Simulation summary

Formula, System, Functional, Shortest Ta–S bond length (central atom to ligand) [Å], Center-to-ligand d_max(Ta–S) [Å], Narrowest S–Ta–S angle [°], Widest S–Ta–S angle [°]
gaseous Ta(SH)5⁻, "doublet, anion of: pentakis(sulfanyl)tantalum", ωB97X-D3(BJ), 2.402, 2.442, 86, 167